Calculated properties

We ran a mean-field microkinetic model on rev-vdW-DF2 (worse than guessing on published processes) on thermal ALD of ScSi on Sc/Si-terminated ScSi(010) (axes c < a < b) from Sc(N(CH3)2)3, then Si2H6 (doses: 10 Pa for 2 s then 100 Pa for 10 s, with 5 s purges) (remark: this model missed its lab check; the model has no silicide that is richer in Si; growth from the precursor alone may be false; the model has no sink for the precursor's carbon, so any that stays limits growth; saturation is unsure, as dense layers rebuild the surface; no growth of ScSi, with solid C favoured; that may be false, as this functional puts deposition too far uphill; not yet steady) and found that its net Sc growth per cycle at 400 °C is 0.0085 atoms/nm².
We ran a mean-field microkinetic model on r2SCAN+rVV10//rev-vdW-DF2 (worse than guessing on published processes) on Al<sub>3</sub>Sc thermal ALD (Sc(acac)3 → AlH(CH<sub>3</sub>)<sub>2</sub>) on Al/Sc-terminated Al<sub>3</sub>Sc(111) (doses: 10 Pa for 2 s then 100 Pa for 10 s, with 5 s purges, acac: acetylacetonate) (remark: this model missed its lab check; the model has no sink for the precursor's carbon, so any that stays limits growth; the cycles deposit an excess of the co-reactant's metal, with solid C favoured; the co-reactant alone keeps depositing its own metal) and found that its net Sc growth per cycle at 400 °C is 0.00 atoms/nm².